Computed values

r2SCAN meta-GGA predicts that B6Sb [R-3m] has a directionally averaged hole effective mass (harmonic mean) of 0.495 mₑ.